crystal  method  remark  segregation energy from the same defect in bulk RhAl (negative if bound) [eV]
Al self-interstitial migration along the CsCl-type RhAl Σ3[1-10](112) STGB  r2SCAN  not checked against measurements  -2.78